Compound & Space group & Case & Functional & Remark & Result \\
\hline
PdSi3P2 & P1, #1 & CB electrons & HSE06 with spin–orbit coupling & - & thermopower at 900 K for a doping level of 1e+18 cm⁻³ -85 μV K⁻¹; thermopower at 900 K for a doping level of 1e+19 cm⁻³ -212 μV K⁻¹; thermopower at 900 K for a doping level of 1e+20 cm⁻³ -160 μV K⁻¹ \\
Y4Te2SeS4 & C2/m & holes & r²SCAN with spin–orbit coupling & - & thermopower at 900 K for a doping level of 1e+18 cm⁻³ 732 μV K⁻¹; thermopower at 900 K for a doping level of 1e+19 cm⁻³ 539 μV K⁻¹; thermopower at 900 K for a doping level of 1e+20 cm⁻³ 341 μV K⁻¹; thermopower at 900 K for a doping level of 1e+21 cm⁻³ 143 μV K⁻¹ \\
CaC4O4 & I4_1/amd, #141 & CB electrons & HSE06 with spin–orbit coupling & - & thermopower at 900 K for a doping level of 1e+18 cm⁻³ -792 μV K⁻¹; thermopower at 900 K for a doping level of 1e+19 cm⁻³ -593 μV K⁻¹; thermopower at 900 K for a doping level of 1e+20 cm⁻³ -395 μV K⁻¹; thermopower at 900 K for a doping level of 1e+21 cm⁻³ -200 μV K⁻¹ \\
CsK2Sc(PO4)2 & P-3m1, #164 & p-type carriers & r²SCAN with spin–orbit coupling & - & thermopower at 900 K for a doping level of 1e+18 cm⁻³ 854 μV K⁻¹; thermopower at 900 K for a doping level of 1e+19 cm⁻³ 656 μV K⁻¹; thermopower at 900 K for a doping level of 1e+20 cm⁻³ 457 μV K⁻¹; thermopower at 900 K for a doping level of 1e+21 cm⁻³ 258 μV K⁻¹ \\
CuGa(SO4)2 & C2/m, #12 & p-type carriers & r²SCAN with spin–orbit coupling & The holes are so heavy that they may hop rather than move in bands, which the calculation assumes & thermopower at 900 K for a doping level of 1e+18 cm⁻³ 825 μV K⁻¹; thermopower at 900 K for a doping level of 1e+19 cm⁻³ 627 μV K⁻¹; thermopower at 900 K for a doping level of 1e+20 cm⁻³ 428 μV K⁻¹; thermopower at 900 K for a doping level of 1e+21 cm⁻³ 224 μV K⁻¹ \\
NaTbS2 & R-3m, #166 & p-type carriers & HSE06 & - & thermopower at 900 K for a doping level of 1e+18 cm⁻³ 773 μV K⁻¹; thermopower at 900 K for a doping level of 1e+19 cm⁻³ 575 μV K⁻¹; thermopower at 900 K for a doping level of 1e+20 cm⁻³ 378 μV K⁻¹; thermopower at 900 K for a doping level of 1e+21 cm⁻³ 189 μV K⁻¹ \\
K2Hg3Ge2S8 & C2, #5 & CB electrons & HSE06 with spin–orbit coupling & - & thermopower at 900 K for a doping level of 1e+18 cm⁻³ -525 μV K⁻¹; thermopower at 900 K for a doping level of 1e+19 cm⁻³ -329 μV K⁻¹; thermopower at 900 K for a doping level of 1e+20 cm⁻³ -150 μV K⁻¹ \\
Rb2NaRhF6 & Fm-3m, #225 & CB electrons & HSE06 with spin–orbit coupling & - & thermopower at 900 K for a doping level of 1e+18 cm⁻³ -791 μV K⁻¹; thermopower at 900 K for a doping level of 1e+19 cm⁻³ -593 μV K⁻¹; thermopower at 900 K for a doping level of 1e+20 cm⁻³ -394 μV K⁻¹; thermopower at 900 K for a doping level of 1e+21 cm⁻³ -197 μV K⁻¹ \\